Calculated properties

Compound & Space group & Theory & Result \\
\hline
CaMg4In2 & P4_2/mnm & r²SCAN & unsigned quadrupole coupling constant (QCC) of Mg 4.88 MHz; highest-frequency Mg NQR line 1.46 MHz; indium electric field gradient (Vzz) -7.07 ×10²¹ V/m²; EFG asymmetry (In) 0.91; unsigned quadrupole coupling constant (QCC) of In 132 MHz; highest-frequency In NQR line 20.4 MHz \\
La2Co2P2N & C2/m & r²SCAN & unsigned quadrupole coupling constant (QCC) of Co 23.3 MHz; highest-frequency Co NQR line 4.88 MHz; phosphorus electric field gradient (Vzz) 1.15 ×10²¹ V/m²; EFG asymmetry (P) 0.13; nitrogen electric field gradient (Vzz) 2.04 ×10²¹ V/m²; EFG asymmetry (N) 0.28 \\